Computed values

1. K2RuBr6 (C2/m), (110) surface, 11.7 Å film: BLYP (remark: doubtful: it includes the strain energy of another functional's geometry) surface energy γ 0.02 J/m2
2. BaAu₅ (P6/mmm): SevenNet-l3i5 (machine-learned potential) E_form -0.35 eV atom⁻¹